Computed values

InO2H (Pmn21) by the Wannier-Mott model (on r2SCAN's masses and permittivity) => exciton binding energy Eb (Wannier–Mott model) 0.199 eV, effective Bohr radius of the Mott-Wannier exciton 9.4 angstrom